First-principles data

formula; space group; case; method; result
BaMgF4; -; (010)-cut slab, thickness ~7 Å, Cl replacing the outermost F atoms; HISS; calculated band gap 4.96 eV
monoclinic Ba4SbS2; P21/m; neutral antisite antimony on the sulfur sublattice, 28 atoms per supercell, pure elements as reference; DFT-r2SCAN; defect formation energy 1.84 eV
Cr2B; I4/mcm; Mn substituting for Cr, 1 in 16; PET-OMat-S (machine-learned potential); substitution energy -0.09 eV
tetragonal PdZrAs2; P4/nmm; (100)-oriented surface, 3.9-Å-thick slab; optB88-vdW; calculated band gap 0.00 eV